Calculations on Sr₂Ag₂ZrSe₄S (space group Cm, monoclinic) with BLYP (remark: doubtful: it includes the strain energy of another functional's geometry) yield an excess enthalpy over a mechanical mixture of C2/m Sr₂Ag₂ZrS₅ and C2/m Sr₂Ag₂ZrSe₅ of 4.555 meV atom⁻¹.